1. C2* → 2 C* on the Ru(10-11) surface: optB88-vdW//rev-vdW-DF2 (remark: the same calculation in rev-vdW-DF2 missed its lab check) energy barrier for the surface reaction from the adsorbed initial state 0.65 eV
2. CHCO* dissociation to CHC* + O* at the (211) surface of rhodium: rev-vdW-DF2 (remark: this method missed its lab check) energy barrier for the surface reaction from the adsorbed initial state 1.42 eV
3. SiBr3* dissociation to SiBr2* + Br* at the (110) surface of molybdenum: rev-vdW-DF2 (remark: this method missed its lab check; the saddle is mainly another motion than the bond's breaking; further bonds break past the saddle) energy barrier for the surface reaction from the adsorbed initial state 0.03 eV
4. Mo(NH)Br4* dissociation to MoBr4* + NH* on β-Mo2N(001) (Mo/N termination): optB88-vdW//rev-vdW-DF2 (remark: the same calculation in rev-vdW-DF2 missed its lab check; further bonds break past the saddle) energy barrier for the surface reaction from the adsorbed initial state 0.96 eV